Calculated properties

ditungsten carbide (W2C) (space group P-31m, #162), Nb_W by r2SCAN -> Nb Bader charge 1.33 e, local magnetic moment on Nb 0 Bohr magnetons, relaxation volume 1.9 Å3, minimum Nb-C distance 2.14 angstrom
iridium monosilicide (IrSi) (space group Pnma, #62), vacancy-mediated Nb diffusion, substitutional on the Ir site, paired with an Ir vacancy, b < a < c setting by r2SCAN -> Q_Bader(Nb), lowest-energy state 1.33 e, magnetic moment of Nb in the lowest-energy state 0 Bohr magnetons, ΔV_rel (ground state) 0.2 Å3, shortest Nb–Si interatomic distance in the most stable configuration 2.53 angstrom, shortest Nb–Ir interatomic distance in the most stable configuration 2.67 angstrom
MoSi2 (space group I4/mmm), Nb migration by the vacancy mechanism, on Mo's site, paired with a vacancy of Mo by r2SCAN (remark: a structure wasn't relaxed in its final electronic state) -> Bader charge on Nb at the saddle point 0.77 e, transition-state niobium magnetic moment 0 Bohr magnetons, saddle-point relaxation volume 10.8 Å3, minimum Nb-Si distance at the transition state 2.52 angstrom, minimum Nb-Mo distance at the transition state 3.21 angstrom
single Nb atom on freestanding monolayer 1H-WS2 with one W and its six coordinating S atoms removed, where the atom settles on the sheet by r2SCAN+rVV10 -> q_Bader(Nb) 1.05 e, Hirshfeld atomic spin moment, Nb 0.07 Bohr magnetons, total spin moment of the cell 1 Bohr magnetons, shortest Nb-S distance 2.44 angstrom, shortest Nb-W distance 2.89 angstrom
one Nb atom on suspended single-layer 1H-WSe2 with one O substituting for Se on the upper side, adsorption minimum, atom coming from beneath the sheet by r2SCAN+rVV10 -> q_Bader(Nb) 0.80 e, Hirshfeld atomic spin moment, Nb 3.10 Bohr magnetons, total spin moment of the cell 5 Bohr magnetons, shortest Nb-Se distance 2.53 angstrom, shortest Nb-W distance 3.14 angstrom
interstitial Nb in amorphous Ti35Al15N50, largest-void insertion with ionic relaxation, mean of the per-site values by r2SCAN (remark: a learned potential made the glass) -> Bader partial charge of niobium at rest, not at the saddle point 1.61 e, volume assigned to niobium at rest by Bader partitioning of the charge density 13.3 Å3, Nb magmom, relaxed site 0 Bohr magnetons, dNN of Nb at its relaxed site 2.08 angstrom
monoclinic zirconium dioxide (space group P21/c, #14), Cl_O-Nb_Zr, charge -2, on the O site with 3 Zr at 2.05 to 2.16 Å, atom: Nb with 5 O at 2.03 to 2.25 Å, 1 Cl at 2.46 Å and 1 Zr at 2.74 Å, part of the defect by r2SCAN -> ground-state partial charge on niobium from Bader analysis 1.62 e
tantalum nitride (Ta4N3) (space group I4/mmm, #139), Nb interstitial migration, ordered-vacancy NaCl-type structure by r2SCAN -> Bader charge on Nb at the saddle point 0.55 e, transition-state niobium magnetic moment 0 Bohr magnetons, saddle-point relaxation volume 26.7 Å3, minimum Nb-N distance at the transition state 2.15 angstrom, minimum Nb-Ta distance at the transition state 2.30 angstrom
Mo2C (space group Pbcn), Nb on Mo's site by r2SCAN -> Nb Bader charge 1.29 e, local magnetic moment on Nb 0 Bohr magnetons, relaxation volume 2.1 Å3, minimum Nb-C distance 2.14 angstrom